First-principles data

With RPBE, we obtain for interstitial H at the Σ3 (112)[1-10] symmetric tilt grain boundary in fluorite CoSi2 (1 solute atom per 1.04 nm²) (remark: not checked against measurements) a segregation energy from an interstitial site in bulk CoSi2 (negative if bound) (most stable site) of -0.43 eV.

Calculations on interstitial fluorine at the coincidence interface joining Si-terminated CoSi<sub>2</sub>(111) and N-terminated WC-type TaN(0001) (preferred interstitial site, one solute in every 0.86 nm², 7:12 surface cells coincident, 10.9° twist, TaN lattice strained by -2.2% and -2.2%) with r2SCAN (remark: not checked against measurements; an idealized interface, with no sites tried inside the TaN; a lower structure may exist; the clean interface may be only metastable) yield a segregation energy from an interstitial site in bulk CoSi2 (negative if bound) of -1.95 eV.